First-principles data

a shorted capacitor of polar (Pca21) Hf0.5Zr0.5O2 (111) between Ru(0001) electrodes, 6 cation planes thick, ordered alloy, hcp Ru strained to fit the film, abrupt single-domain model, polarization counted from cubic fluorite, with Nb in place of all the outermost cations and 1/2 O added for each outermost cation at its top interface, polarized toward the top interface
functional: TASK on r²SCAN+rVV10 geometries
remark: the same calculation in HSE06 missed its lab check; the film became distorted at an interface
electron Schottky barrier height with polarization pointing away from the interface: 2.31 eV
EC − EF at the interface that the polarisation points towards: 2.19 eV
Schottky barrier for holes ΦBp (P away from the contact): 3.08 eV
p-type SBH (polarization into the interface): 3.20 eV

amorphous In-Ga-Zn oxide (In:Ga:Zn = 1:1:2), O atom (neighbours Ga at 1.83 Å (which has 3 O), Zn at 2.01 Å (4 O), In at 2.23 Å (6 O), Zn at 2.50 Å (5 O); 2.92 Å from the defect) at an O vacancy (charge +1; the missing O was bonded to 1 Ga and 2 Zn; nearest metals Ga at 1.9 Å, Zn at 2.1 Å, Zn at 2.5 Å, Zn at 3.2 Å and Ga at 3.3 Å)
functional: r²SCAN
remark: a learned potential made the glass; this form is never the stable one in HSE06
atomic s spin population ρs in the PAW sphere: 0.004 electrons
α minus β p-electron population in the atom's PAW sphere: 0.049 electrons

gas-phase dissociative ionization e⁻ + Si(O)Me2 → SiMe2⁺ + O + 2 e⁻
functional: CCSD(T)//ωB97X-D3(BJ)
remark: not checked against measurements
thermodynamic threshold (T = 0 K): 14.39 eV

iridium (Fm3̄m), free-standing 0.68 nm thick (110) film, 5 atomic planes, ordered array of 9.5 N adatoms per nm² on the upper surface, at 300 K, current flow in the [001] direction
functional: RPBE on rescaled r²SCAN geometries
remark: not checked against measurements; for the clean film: functionals differ widely on its moments
ballistic conductance ratio G/G_clean (same crystallographic direction): 0.688

CH₃-terminated α-cristobalite SiO₂(101) (4.9 Si-CH₃/nm²), C atom (in C4F6; bonded to 2 C and F) of reacted hexafluorobutadiene (turned into C5H3F6 (with CH3 from the slab, on Si)), 0.61 nm⁻² coverage
functional: PBEsol ΔSCF on r²SCAN+rVV10 geometries
remark: not checked against measurements; other products may be lower
core-level C 1s binding-energy shift (relative to C bonded to 2 C and F in gaseous C4F6): -1.58 eV

low-density non-crystalline InGaZnO₄ (mass density 5.24 g/cm³), O atom (bonded to 2 In, 1 Ga and 1 Zn; to 2 In and 1 Zn without the defect; 3.40 Å from the defect) at an O vacancy (charge +2; the missing O was bonded to 1 In, 1 Ga and 1 Zn; nearest metals Zn at 2.2 Å, Ga at 3.0 Å, Zn at 3.4 Å, In at 3.4 Å and Zn at 3.4 Å)
functional: LAK on r²SCAN geometries
remark: such values missed their lab check; a learned potential made the glass; the structure isn't a minimum in HSE06; includes a lasting rearrangement of the glass
¹⁷O quadrupolar coupling constant C_Q: 5.30 MHz

4H-silicon carbide, B dopant on a C site next to a B dopant on a Si site, 4H polytype, charge -1, spin 1/2, on the hexagonal site of Si and the quasi-cubic site of C, about Cs symmetry, nucleus: Si with 3 C at 1.89 to 1.91 Å and 1 B at 1.94 Å, 1.94 Å from the atom with the most spin
functional: HSE06
remark: the isotropic part lacks core polarization
²⁹Si HFC Axx (principal value of smallest magnitude): 12.3 MHz
middle principal silicon-29 HFC value by magnitude: 14.4 MHz
²⁹Si HF tensor principal value Aii (largest in magnitude): 15.9 MHz

gas-phase ion-pair dissociation e⁻ + MoCl₃Br₂ → MoCl₂Br₂⁺ + Cl⁻ + e⁻
functional: ωB97M-V//ωB97X-D3(BJ)
remark: not checked against measurements
thermodynamic threshold (T = 0 K): 6.88 eV

mono-H-terminated Si(111), one H per top-layer Si, etch step (*Si)2SiF2 + HF(g) + H2O(g) → (*Si)SiF3 + *SiH + H2O(g) (HF breaking the Si-Si back bond, with H2O as the proton's relay; once the site has reacted with 1 HF), surface unit cell of 1.15 nm²
functional: transition-state theory on r²SCAN+rVV10
remark: this method missed its lab check on barriers; a lower path may exist
log10 k (k in s⁻¹) at 25 °C, starting from the adsorbed state: -9.7
log10 k (k in s⁻¹) at 250 °C, starting from the adsorbed state: -1.1
log10 k (k in s⁻¹) at 600 °C, starting from the adsorbed state: 3.6

AlH(CH₃)₂Cl + NiCl → Al(CH₃)₂Cl + NiHCl reaction with all species adsorbed on Al/Ni-terminated NiAl(110)
functional: harmonic transition-state theory on RPBE//rev-vdW-DF2
remark: only an estimate, as no saddle converged
lg(kf/s⁻¹) at 200 °C, site-normalised, unit coverages: 8.9
lg(kf/s⁻¹) at 300 °C, site-normalised, unit coverages: 9.5
lg(kf/s⁻¹) at 400 °C, site-normalised, unit coverages: 9.9
log10 of the reverse rate coefficient in s⁻¹ per surface site at 300 °C, for unit coverages of the reacting species: 4.9

pair of neutral Fe and Os atoms in vacuum, zero of energy at infinitely separated atoms, lowest electronic state obtained
functional: scalar-relativistic r²SCAN
remark: not checked against measurements
pair interaction energy at an interatomic distance of 0.7 Å: 706.5 eV
pair interaction energy at an interatomic distance of 0.8 Å: 393.2 eV
pair interaction energy at an interatomic distance of 0.9 Å: 225.5 eV

the reaction AlCl3* + CoCl2* → AlCl4* + CoCl* on Al/Co-terminated CoAl(110)
functional: RPBE//rev-vdW-DF2
remark: may include the slab's own magnetism; only an estimate, as no saddle converged
activation energy relative to the separately adsorbed reactants: 1.08 eV